First-principles data

r2SCAN molecular dynamics gives the recoil ejection of HfCl from the surface of initially bare monoclinic HfO2(-111), then modified (added HCl: 3.1 per nm²) (kick along the outward normal to the group HfCl as a whole, which has 5 Hf-O bonds to the surface and whose Hf lies 2.47 Å below the highest atom, 1.31 nm² cell at 0 K, one trajectory after a recoil of 25.35 eV, the departing fragment being the kicked atoms with any ligands that hung on them, less any that have broken away) a force pulling the departing fragment back (at 98.8 fs) of 2.40 eV/Å, a force pulling the departing fragment back (at 119.8 fs) of 2.10 eV/Å, a force pulling the departing fragment back (at 143.8 fs) of 4.73 eV/Å, a force pulling the departing fragment back (at 173.8 fs) of 0.40 eV/Å, a force pulling the departing fragment back (at 205.3 fs) of 0.45 eV/Å and a force pulling the departing fragment back (at 238.3 fs) of 0.57 eV/Å. r2SCAN molecular dynamics gives the recoil ejection of Ga(OH2) from the surface of a-InGaZnO4 dosed with 12.0 HCl per nm², starting from the bare surface (Ga(OH2) launched outward along the surface normal with 20.41 eV, all its atoms at one velocity, 4 Ga-O surface bonds, Ga 6.90 Å below the highest atom, 1.16 nm² cell at 0 K, single run, the outgoing fragment being the kicked atoms with any ligands still hanging on, minus any that broke away) (remark: may be off, as the trajectory didn't conserve energy well; a learned potential made the glass) a force pulling the departing fragment back (at 8 fs) of 6.92 eV/Å, a force pulling the departing fragment back (at 16.69 fs) of 9.35 eV/Å, a force pulling the departing fragment back (at 25.59 fs) of 5.80 eV/Å, a force pulling the departing fragment back (at 36.77 fs) of 3.83 eV/Å, a force pulling the departing fragment back (at 50.63 fs) of 2.86 eV/Å and a force pulling the departing fragment back (at 63.56 fs) of -0.12 eV/Å. r2SCAN molecular dynamics predicts that the recoil ejection of MoF from the surface of monolayer MoS2 containing F_S substitutional defects at 8.6 nm⁻² (E_kick = 10.65 eV away from the surface along its normal, on MoF as a whole incl. bridging ligands, single run, 3 Mo-S, 2 Mo-F and 2 F-Mo anchoring bonds, Mo 1.90 Å below the topmost atom, 1.40 nm² cell, 0 K, fragment tracked as kicked atoms with attached ligands, dissociated ones removed) has a force pulling the departing fragment back (at 14.28 fs) of 8.59 eV/Å, a force pulling the departing fragment back (at 31.21 fs) of 2.21 eV/Å, a force pulling the departing fragment back (at 50.66 fs) of 0.30 eV/Å, a force pulling the departing fragment back (at 69.76 fs) of 0.61 eV/Å, a force pulling the departing fragment back (at 89.37 fs) of 1.33 eV/Å and a force pulling the departing fragment back (at 112.15 fs) of 1.41 eV/Å. r2SCAN molecular dynamics gives the recoil ejection of AlF from the surface of clean Al(100) surface after addition of 3.1 F/nm² (recoil of 5.907 eV along the outward normal given to the entire AlF group with the ligands it shares with neighbours, 7 Al–Al and 1 F–Al bonds to the surface, Al 3.82 Å beneath the top atom, cell area 1.27 nm², 0 K, one trajectory, leaving fragment counted as the kicked atoms and ligands that stayed on, excluding any that detached) a force pulling the departing fragment back (at 155.12 fs) of 0.46 eV/Å, a force pulling the departing fragment back (at 194.35 fs) of 1.04 eV/Å, a force pulling the departing fragment back (at 249.92 fs) of -0.88 eV/Å, a force pulling the departing fragment back (at 312 fs) of -2.09 eV/Å and a force pulling the departing fragment back (at 347.32 fs) of 1.62 eV/Å.